Simulation summary

L10 NiPd, (110) surface, 11.5 Å slab by PBE => net moment 0.54 μB per atom
InGa2Al2As5 (Cm) by HSE06@PBE => calculated band gap 1.21 eV
In4ScAlAs2N4 (P3m1) by PBE+rVV10L (remark: doubtful: it includes the strain energy of another functional's geometry) => energy of formation -0.18 eV per atom
HfZrW2O8 (C222) by PBE => density of states within about 0.4 eV of the Fermi level 0.429 states/eV per atom, energy of mixing from HfWO4 and ZrWO4 in the I-4m2 structure -5.795 meV/atom
MgAg2, film with its surfaces parallel to the (001) planes, ~10 Å slab cut parallel to {0001} of the hexagonal parent structure, with Al occupying the outermost Ag sites by r2SCAN+D3(BJ) => density of states within about 0.2 eV of the Fermi level 0.277 states/eV per atom
In5GaAl2P6Sb2 (Pm) by SCAN => volume 25.5 Å³ per atom
Y3InAlN5 (Imm2) by r²SCAN => mean electron mass 0.36 electron masses
KCu3O2 (R-3m), neutral copper vacancy defect (Vac_Cu), supercell size: 24 atoms, reference: pure elements by PBE+D3 (remark: doubtful: it includes the strain energy of another functional's geometry) => defect formation energy -0.46 eV